formula  symmetry  case  method  remark  smallest-magnitude principal value of the ¹⁷O hyperfine tensor [MHz]  intermediate-magnitude principal value of the ¹⁷O hyperfine tensor [MHz]  ¹⁷O principal hyperfine coupling constant (largest in magnitude) [MHz]  A<sub>iso</sub>^core(¹⁷O) [MHz]
orthorhombic HfO<sub>2</sub>  No. 29  pair made of a H interstitial defect and Y on the Hf site, charge -1, spin 1/2, about C1 symmetry, nucleus: O with 2 Hf at 2.01 to 2.04 Å and 1 Y at 2.29 Å, 2.37 Å from the atom with the most spin  hybrid DFT (HSE06)  this charge is never the stable one; the electron may be partly the host's own  -7.69  -7.85  -27.4  5.04
alpha-Al2O3  R-3c  Ge on Al's site next to N on O's site, charge +1, spin 1/2, about C1 symmetry, nucleus: O with 4 Al at 1.86 to 2.05 Å, 2.7 Å from the atom with the most spin, mean of 2 alike  hybrid DFT (HSE06)  -  -5.38  -5.40  -27.9  5.89
rutile SnO<sub>2</sub>  No. 136  Os on the Sn site, charge +3, spin 1/2, about D2h symmetry, nucleus: O with 3 Sn at 2.05 to 2.08 Å, 3.61 Å from the atom with the most spin, mean of 4 alike  hybrid DFT (HSE06)  -  0.02  -0.26  -2.62  0.38
alpha-quartz SiO2  P3221  Cd on Si's site, charge -1, spin 1/2, about C1 symmetry, nucleus: O with 1 Si at 1.57 Å and 1 Cd at 2.05 Å, 2.97 Å from the atom with the most spin  hybrid DFT (HSE06)  -  -1.72  -1.86  -17.6  4.15
ordered Hf<sub>0.5</sub>Zr<sub>0.5</sub>O<sub>2</sub>  No. 7  pair made of Y on the Zr site and La on the Hf site, polar orthorhombic phase, Hf and Zr in alternate (001) planes, charge -1, spin 1/2, about C1 symmetry, nucleus: O with 1 Hf at 2.02 Å, 1 Zr at 2.15 Å, 1 O at 2.28 Å and 1 La at 2.53 Å, 2.28 Å from the atom with the most spin  hybrid DFT (HSE06)  this charge is never the stable one; the defect's images may have set the spin's place  16.7  17.9  -178  56.2
monoclinic ZrO<sub>2</sub>  No. 14  vanadium on the Zr site, charge -1, spin 1, about C1 symmetry, nucleus: O with 3 Zr at 2.13 to 2.26 Å and 1 V at 2.19 Å, 2.19 Å from the atom with the most spin  hybrid DFT (HSE06)  -  0.29  1.79  3.90  -0.06
tetragonal TiSrO<sub>3</sub>  No. 140  vanadium on the Ti site, charge 0, spin 1/2, about C1 symmetry, nucleus: O with 1 V at 1.93 Å, 1 Ti at 1.96 Å and 2 Sr at 2.67 to 2.73 Å, 1.93 Å from the atom with the most spin  hybrid DFT (HSE06)  some of the distortion may be the host's own  6.35  -8.27  8.45  1.98
HfSiO4  I41/amd  F on O's site next to Si on Hf's site, charge +2, spin 1/2, about C1 symmetry, nucleus: O with 2 Si at 1.71 to 1.77 Å and 1 Hf at 2.56 Å, 2.64 Å from the atom with the most spin  hybrid DFT (HSE06)  -  -5.96  -6.06  -19.9  3.50